DFT results

DD-r²SCAN gives a substitutional tin impurity at the hafnium site adjacent to a substitutional tantalum impurity at the hafnium site in monoclinic hafnium oxide (net spin 1 μB at charge 0 and 0 μB at charge -1) (remark: one charge is never the lowest (negative U); such values missed their lab check) an emission width at 0 K (electron capture at charge 0) of 0.52 eV.